Calculated properties

HSE run on Zn4S2SeTe (Pm, no. 6), -2.4% biaxial strain in (001), no Poisson relaxation finished: calculated lowest direct band-gap energy E_dir = 1.692 eV, harmonic mean of the directional hole effective masses = 0.335 mₑ, total energy per atom referenced to zero strain = 12.80 meV per atom, average of the two in-plane principal stresses (tension taken as positive) = -3.927 GPa
r²SCAN run on NiMn2Fe3 (C2/m, no. 12), pressurized to 9 GPa (remark: doubtful) finished: density of electronic states g(E) within roughly 0.2 eV on either side of the Fermi level = 0.931 states/eV per atom, near-EF spin polarization = -3.83 %, maximum local spin moment = 2.390 μB
PBEsol0 run on GaIn2Sc2N5 (R-3m, no. 166) finished: C33 = 432.1 GPa, C44 = 101.3 GPa, Poisson's ratio (Hill) = 0.279, polycrystalline P-wave velocity = 7.435 km s⁻¹, transverse elastic wave velocity in the polycrystal = 4.115 km s⁻¹, Debye temperature from elastic constants = 611.7 K
r²SCAN run on ZnRuLaSr3O8 (Amm2, no. 38), -1.6% (100) biaxial strain finished: volume = 13.7 Å^3/atom